formula, symmetry, system, theory, remark, highest phonon wavenumber at q = 0 (without LO–TO splitting) [cm-1]
orthorhombic Fe2Mn, Cmcm, -2.4% biaxial strain in the (100) plane, PBEsol, without LO-TO splitting, 351
monoclinic AsS2, C2/m, -, PET-OMat-S+D3(BJ) (machine-learned potential), without LO-TO splitting, 488